Simulation summary

the reaction 2 MoO2Cl2(g) + SiH(CH3)3(g) → Mo(s) + MoOCl2(g) + SiCl2(g) + 3 CO(g) + 5 H2(g)
functional: CCSD(T) with measured sublimation enthalpies
reaction enthalpy at 298 K: 6.31 eV

reaction Ru(CH3)Cp(CO)2(g) + 1/3 CH3OH(g) + 37/6 O2(g) → Ru(s) + 19/3 CO2(g) + 2 CO(g) + 14/3 H2(g)
functional: ωB97M(2) with measured sublimation enthalpies
remark: the same calculation in ωB97M-V missed its lab check
reaction enthalpy at 298 K: -24.51 eV

the reaction IrCl(CO)3(g) + 1/4 N2H4(g) → Ir(s) + 3 CO(g) + 1/4 N2(g) + HCl(g)
functional: ωB97M-V with measured sublimation enthalpies
remark: this method missed its lab check
reaction enthalpy at 298 K: 0.85 eV

the reaction Rh(Me-amd)(CO)2(g) + 6 N2O(g) → Rh(s) + 4 CO2(g) + 2 HCN(g) + 7/2 H2(g) + 6 N2(g), Me-amd: N,N'-dimethylacetamidinate
functional: CCSD(T) with measured sublimation enthalpies
reaction enthalpy at 298 K: -16.52 eV